compound & symmetry & case & method & remark & result \\
\hline
substitutional Ca on the Al site at the 180° domain wall lying in the (101̄0) plane of wurtzite AlN & - & IDB* boundary (zigzag), defect carrying charge -1, sheet density of one defect per 93 Å² & PBEsol on r2SCAN+rVV10 geometries & not checked against measurements; uncorrected for its images' field, which can attract the wall & binding energy of the defect to the domain wall, positive for attraction 0.147 eV; magnitude of ΔE between the domains on either side of the wall 0.000 eV \\
Lu-Ni-Pb compound Lu₅NiPb₃ & P6₃/mcm & r2SCAN-relaxed structure & HSE06 & - & average Fermi velocity 3.70 ×10⁵ m/s \\
bare Ru(0001) & - & Sn atom (bonded to 4 N, and to 2 Ru of the surface) of intact adsorbed Sn(NMe2)4, coverage 0.99 per nm² & r2SCAN ΔSCF on r2SCAN+rVV10 geometries & its lab check passed, but had no case like this; partly dissociated, with a bond stretched by over 18%; its calibration, in a metal, may not carry over; at best metastable, as a reacted form is lower & BE(Sn 3d5/2) relative to the Fermi edge with single-line experimental calibration 485.17 eV \\
SiMe3Cl adsorbed on Si(100)-(2×1), with one NH2 and one H on each dimer, and every NH2 on the same side of the row & - & coverage 0.85 × 10¹⁴ cm⁻², molecular state & r2SCAN+rVV10 & - & substrate deformation energy E_def,sub 0.02 eV; deformation energy of the adsorbate 0.01 eV; E_int between the deformed adsorbate and surface -0.45 eV; non-local van der Waals contribution to the adsorption energy -0.25 eV \\
reaction of the SiO₂ model cluster Si(OH)₃-OSiH₃ with HF₂⁻ and NH₄⁺ in water that breaks the Si–O bond & - & 3 more waters included explicitly, 1 mol dm⁻³ etchant with its components already associated, proceeds associatively & PBE0-D3(BJ)/SMD//B3LYP-D4 & this method missed its lab check & Gibbs free energy of the reactant complex relative to the separated reactants at 25 °C 5.8 kJ mol⁻¹; ΔG of TS1 for Si-F bond formation at 25 °C with respect to the separate reactants 51.9 kJ mol⁻¹; ΔG of the first intermediate (adduct) vs. separated reactants at 25 °C 34.3 kJ mol⁻¹; Gibbs free energy of the second intermediate (adduct) relative to the separated reactants at 25 °C 38.2 kJ mol⁻¹; relative Gibbs energy of TS3 (Si-O scission, 25 °C, separated reactants = 0) 47.1 kJ mol⁻¹; ΔG of the product complex vs. separated reactants (25 °C) 5.5 kJ mol⁻¹ \\
wurtzite Al₀.₆₇Sc₀.₃₃N:Hf with 12.5% cation-site substitution and 4.17% of cation sites vacant for charge compensation & - & zero stress, single Al₂₄Sc₁₆Hf₆N₄₈ SQS, monodomain state & PBEsol & not checked against measurements & C11 262 GPa; C12 161 GPa; C13 133 GPa; C33 138 GPa; C44 110 GPa \\
rearranged form of bare C54-TiSi2(001), after adsorbing 0.6 Cl per nm² & - & surface area of 1.57 nm² per cell & r2SCAN+rVV10 & a rebuilt layer, which a real surface needn't reach & no. of broken back bonds (whole cell) 5 \\
boron carbide (B₁₃C₂) & - & - & r2SCAN+rVV10//rev-vdW-DF2 & not checked against measurements & ΔfH at T = 298 K within the harmonic approximation -0.099 eV atom⁻¹ \\
an isolated pair of neutral In and W atoms & - & lowest electronic state found, relative to the separate atoms & scalar-relativistic PBE0 & not checked against measurements & pair potential V(r) at r = 0.4 Å 8042.4 eV; pair potential V(r) at r = 0.45 Å 5546.3 eV; pair potential V(r) at r = 0.5 Å 3936.5 eV; pair potential V(r) at r = 0.6 Å 2138.9 eV; pair potential V(r) at r = 0.7 Å 1224.9 eV; pair potential V(r) at r = 0.8 Å 718.1 eV \\
gas-phase dissociative ionization e⁻ + InMe2(nPr) → InMe2⁺ + nPr + 2 e⁻ & - & - & ωB97M-V//ωB97X-D3(BJ) & not checked against measurements & 0 K thermochemical threshold energy 8.37 eV \\
α-cristobalite SiO₂ (101) with silanol number αOH = 4.9 nm⁻² (single silanols) & - & Cl atom (in CH3Cl3Ta; bonded to Ta; accepting an H bond from O; one of 3 alike) of the adsorbed product of the step O-TaCl4* + AlMe3 → O-TaMeCl3* + AlMe2Cl (earlier: TaCl5 binds at O-H and loses Cl as HCl), surface coverage 0.61 nm⁻² & PBEsol ΔSCF on r2SCAN+rVV10 geometries & not checked against measurements; the product may have lower forms & Cl 2p3/2 core-level shift vs. the mean of the non-equivalent Ta-bonded Cl sites in gaseous TaCl₅ -0.99 eV \\
argutite (germania) & - & substitutional N impurity at the O site & r2SCAN & - & Bader charge on N for defect charge state q = 0 -1.14 e; Bader charge on N for defect charge state q = -1 -1.64 e \\
borophosphosilicate glass with three B and two P to 14 Si (modelled as Si28B6P4O75) & - & one Kr atom, at one cell's bottleneck, in a ring of 5 Si, 1 B, 1 P and 7 O atoms, centred 2.05 Å from the nearest atom of the undisturbed glass, closest contact Kr to O 2.66 Å & r2SCAN+rVV10 & the glass is a bond-switching model & hopping distance for the barrier crossing 5.0 Å; Δr_max of the glass atoms (initial to final state of the jump) 0.6 Å; hopping barrier for that one jump from its shallower minimum, using coarser settings 0.76 eV; energy barrier for that single jump from its lower-energy side at coarser settings 1.65 eV \\
reaction of adsorbed Ta(CH₃)₃Cl₂ with adsorbed H to form adsorbed Ta(CH₃)₂Cl₂ and adsorbed CH₄ on the Si-terminated (101̄2) facet of TaSi₂ & - & - & harmonic transition-state theory on rev-vdW-DF2 & this method missed its lab check on barriers; the surface itself rearranges & log₁₀(k_−1/s⁻¹), reverse step, per site with θ = 1 for each reacting adsorbate, T = 300 °C -3.4 \\
wurtzite AlN doped with 25% Gd on the cation sites & - & cell relaxed to zero stress, single Al₃₆Gd₁₂N₄₈ SQS, lowest-energy polarization inversion path found with no imposed uniformity, 48 f.u. & LDA & not checked against measurements & polarization switching barrier 62.6 meV per formula unit \\
TiN(001)/amorphous Al₂O₃/TiN(001) & - & Al atom (bonded to 3 O at 1.75 to 1.82 Å and 1 N at 1.89 Å; 2.1 Å into the amorphous Al2O3 from the electrode's outer plane) in a stack & PBEsol ΔSCF on r2SCAN geometries & atoms' shifts narrowly missed their lab check; one small model of the interface; the stack has a lower, rebuilt form; the shift's zero is unsure by a few tenths of an eV; the frozen core made Al's shifts 12% off in test molecules & Al 2p CLS vs. mean BE in a-Al₂O₃ at 3–5.5 Å from the metal -0.90 eV; initial-state Al 2p CLS relative to the average line 3 to 5.5 Å into the amorphous Al₂O₃ from the metal -0.45 eV; Al 2p final-state shift vs. the mean BE in a-Al₂O₃ at 3–5.5 Å from the metal -0.45 eV \\
Ta(NH)Br₂ adsorbed on the N termination of epsilon-TaN(101̄1) & - & - & rev-vdW-DF2 & - & d_min(Ta–N), adsorbate Ta to surface N 2.11 Å; shortest bond from adsorbate Ta to surface Ta 2.75 Å; d_min(Br–Ta), adsorbate Br to surface Ta 2.71 Å; d_min(N–Ta), adsorbate N to surface Ta 2.17 Å; max. Ta-Br bond length (adsorbate) 2.58 Å; intramolecular Ta–N bond length of the adsorbed species 2.02 Å \\
non-crystalline HfO₂ with 6.7 surface OH groups per square nanometer & - & (cyclopentadienyl)tris(dimethylamido)hafnium adsorbed on a full inhibitor layer of ethanol (bound by EtOH + OH* → C2H5O* + H2O; 5.9 per nm²), less one molecule per cell,, A = 1.19 nm² per cell & transition-state theory on r2SCAN+rVV10 & not checked against measurements; one patch of a glass that a learned potential made; with estimated vibrations & Arrhenius Ea for molecular desorption at 250 °C 0.81 eV; log10(ν_des / s⁻¹) for desorption of the intact molecule at 250 °C 19.1; log10 of the molecular desorption rate constant in s⁻¹ at 150 °C 9.4; log10 of the molecular desorption rate constant in s⁻¹ at 250 °C 11.3; log10 of the molecular desorption rate constant in s⁻¹ at 350 °C 12.5 \\
clean W(110) vs. methylated amorphous SiO₂ as a proxy for SiOCH, with Si-CH₃ and OH densities of 2.8 and 1.4 nm⁻² & - & initial uptake of bis(ethylcyclopentadienyl)ruthenium after the inhibitor aniline (100 Pa; a full layer wherever it stays), at 10 Pa precursor & transition-state theory on r2SCAN+rVV10 (no better than guessing on published processes) & this method missed its lab check on sticking probabilities; first steps on ideal surfaces, not a film's selectivity; one patch of a glass that a learned potential made; the slab may have a lower form; this approach missed its lab check on selectivity; uptake on SiOCH is rough; uptake on W(110) may be too high & lg of the substrate-to-substrate uptake rate ratio, W(110) divided by SiOCH, T = 250 °C 18.6; lg of the substrate-to-substrate uptake rate ratio, W(110) divided by SiOCH, T = 350 °C 15.5 \\
GaAs (gallium arsenide) & - & As monovacancy paired with a substitutional N impurity at the As site, in the lowest-energy configuration along its migration path & r2SCAN & a rival form or path lies close; this method missed its lab check & algebraically smallest eigenvalue of Pij, the elastic dipole tensor, in the +1 charge state with EF at the valence-band edge (positive if the crystal expands) -24.0 eV; middle eigenvalue of the elastic dipole tensor, charge state +1, EF at the valence band maximum (positive for lattice expansion) -14.6 eV; elastic dipole tensor, max. principal value (q = +1, EF at VBM, > 0 for expansion) -9.3 eV \\
gaseous AlHCl & - & name: chlorohydridoaluminium & B2GP-PLYP-D3(BJ)//ωB97X-D3(BJ) & not checked against measurements & vertical ionisation energy (VIE) 8.29 eV; EA_v 1.06 eV; adiabatic electron affinity EA_ad 1.48 eV; vertical detachment energy (VDE) of the anion 1.84 eV \\
amorphous In-Zn oxide (In:Zn = 1:3) & - & O atom (bonded to 4 Zn; 3.62 Å from the defect) at interstitial H (charge +1; as a hydroxyl; nearest metals Zn at 2.4 Å, Zn at 2.5 Å, Zn at 2.5 Å, Zn at 2.5 Å and In at 2.6 Å) & r2SCAN & such values missed their lab check; a learned potential made the glass & oxygen-17 quadrupolar coupling C_Q 3.10 MHz; electric-field-gradient (EFG) asymmetry η 0.81 \\
gas-phase dissociative ionization e⁻ + MoO2(NMe2) → MoO(NMe2)⁺ + O + 2 e⁻ & - & - & PBE0-D3(BJ)//ωB97X-D3(BJ) & not checked against measurements & 0 K thermochemical threshold energy 13.62 eV \\
gaseous OCH3 & - & name: methoxy radical & B2GP-PLYP-D3(BJ)//ωB97X-D3(BJ) & - & adiabatic electron affinity EA_ad 1.50 eV \\